With r²SCAN+U, with Eu²⁺ and U = 5 eV, we obtain for Eu8Cl15F in Pm a position of the lowest unoccupied 4f level (r2SCAN+U) of 12.1 eV and a highest filled 4f level in r2SCAN+U of 1.7 eV. Calculations on MgEu2PBr3 in P-3m1 with r²SCAN+U, with Eu²⁺ and U = 5 eV yield a position of the lowest unoccupied 4f level (r2SCAN+U) of 9.8 eV and a highest filled 4f level in r2SCAN+U of -0.5 eV. With r²SCAN+U, with Eu²⁺ and U = 5 eV, we obtain for EuThB2O6 in R-3 a position of the lowest unoccupied 4f level (r2SCAN+U) of 13.0 eV and a highest filled 4f level in r2SCAN+U of 2.3 eV. With r²SCAN+U, with Eu²⁺ and U = 5 eV, we obtain for EuCO3 in R-3c a position of the lowest unoccupied 4f level (r2SCAN+U) of 12.7 eV and a highest filled 4f level in r2SCAN+U of 2.2 eV. With r²SCAN+U, with Eu²⁺ and U = 5 eV, we obtain for EuO2H2 in P-3m1 a position of the lowest unoccupied 4f level (r2SCAN+U) of 13.5 eV and a highest filled 4f level in r2SCAN+U of 2.9 eV. Calculations on CaEuOTe in P4/nmm with r²SCAN+U, with Eu²⁺ and U = 5 eV yield a position of the lowest unoccupied 4f level (r2SCAN+U) of 9.7 eV and a highest filled 4f level in r2SCAN+U of -0.6 eV. With r²SCAN+U, with Eu²⁺ and U = 5 eV, we obtain for sodium europium chloride (NaEuCl3) in Cmcm a position of the lowest unoccupied 4f level (r2SCAN+U) of 12.1 eV and a highest filled 4f level in r2SCAN+U of 1.7 eV. Calculations on EuNaBO3 in C2/m with r²SCAN+U, with Eu²⁺ and U = 5 eV yield a position of the lowest unoccupied 4f level (r2SCAN+U) of 12.4 eV and a highest filled 4f level in r2SCAN+U of 1.8 eV. Calculations on Li2EuSiO4 in I-42m with r²SCAN+U, with Eu²⁺ and U = 5 eV yield a position of the lowest unoccupied 4f level (r2SCAN+U) of 12.9 eV and a highest filled 4f level in r2SCAN+U of 2.6 eV. With r²SCAN+U, with Eu²⁺ and U = 5 eV, we obtain for EuAs2O4 in Aea2 a position of the lowest unoccupied 4f level (r2SCAN+U) of 12.7 eV and a highest filled 4f level in r2SCAN+U of 2.1 eV. Calculations on barium europium oxide (Ba2EuO3) in Cmcm with r²SCAN+U, with Eu²⁺ and U = 5 eV yield a position of the lowest unoccupied 4f level (r2SCAN+U) of 12.0 eV and a highest filled 4f level in r2SCAN+U of 1.5 eV. With r²SCAN+U, with Eu²⁺ and U = 5 eV, we obtain for europium bismuth sulfide (Eu2Bi2S5) in P-3m1 a position of the lowest unoccupied 4f level (r2SCAN+U) of 10.2 eV and a highest filled 4f level in r2SCAN+U of 0.1 eV. Calculations on EuNi4Cu in P-6m2 with r²SCAN+U, with Eu²⁺ and U = 5 eV yield a position of the lowest unoccupied 4f level (r2SCAN+U) of 8.9 eV and a highest filled 4f level in r2SCAN+U of -0.7 eV. With r²SCAN+U, with Eu²⁺ and U = 5 eV, we obtain for europium magnesium fluoride (EuMgF4) in Cmcm a position of the lowest unoccupied 4f level (r2SCAN+U) of 14.8 eV and a highest filled 4f level in r2SCAN+U of 4.0 eV. Calculations on europium lutetium copper sulfide (EuLuCuS3) in Cmcm with r²SCAN+U, with Eu²⁺ and U = 5 eV yield a position of the lowest unoccupied 4f level (r2SCAN+U) of 9.5 eV and a highest filled 4f level in r2SCAN+U of -0.7 eV. With r²SCAN+U, with Eu²⁺ and U = 5 eV, we obtain for EuLiPSe4 in Ama2 a position of the lowest unoccupied 4f level (r2SCAN+U) of 9.9 eV and a highest filled 4f level in r2SCAN+U of -0.4 eV. Calculations on Eu3SnI8 in R-3m with r²SCAN+U, with Eu²⁺ and U = 5 eV yield a position of the lowest unoccupied 4f level (r2SCAN+U) of 10.0 eV and a highest filled 4f level in r2SCAN+U of -0.3 eV. With r²SCAN+U, with Eu²⁺ and U = 5 eV, we obtain for lithium europium aluminum fluoride (LiEuAlF6) in F-43m a position of the lowest unoccupied 4f level (r2SCAN+U) of 14.8 eV and a highest filled 4f level in r2SCAN+U of 3.9 eV. With r²SCAN+U, with Eu²⁺ and U = 5 eV, we obtain for lithium europium hafnium fluoride (LiEuHfF7) in Cmcm a position of the lowest unoccupied 4f level (r2SCAN+U) of 13.9 eV and a highest filled 4f level in r2SCAN+U of 2.9 eV. Calculations on EuH2B2O5 in P31m with r²SCAN+U, with Eu²⁺ and U = 5 eV yield a position of the lowest unoccupied 4f level (r2SCAN+U) of 13.2 eV and a highest filled 4f level in r2SCAN+U of 2.3 eV. With r²SCAN+U, with Eu²⁺ and U = 5 eV, we obtain for strontium europium fluoride (SrEu2F6) in Immm a position of the lowest unoccupied 4f level (r2SCAN+U) of 15.5 eV and a highest filled 4f level in r2SCAN+U of 4.8 eV. Calculations on intermetallic Eu2RhPd in Pmma with r²SCAN+U, with Eu²⁺ and U = 5 eV yield a position of the lowest unoccupied 4f level (r2SCAN+U) of 9.1 eV and a highest filled 4f level in r2SCAN+U of -1.1 eV. Calculations on Eu2PO3N in P-3m1 with r²SCAN+U, with Eu²⁺ and U = 5 eV yield a position of the lowest unoccupied 4f level (r2SCAN+U) of 9.6 eV and a highest filled 4f level in r2SCAN+U of -0.5 eV. With r²SCAN+U, with Eu²⁺ and U = 5 eV, we obtain for EuGa2H8 in I-4 a position of the lowest unoccupied 4f level (r2SCAN+U) of 11.2 eV and a highest filled 4f level in r2SCAN+U of 0.8 eV.